With r²SCAN, we obtain for Nb5Mn4Fe (P4/mmm) a volume magnetization μ0M of 0.085 T and a spin polarization P at the Fermi energy of 41 %.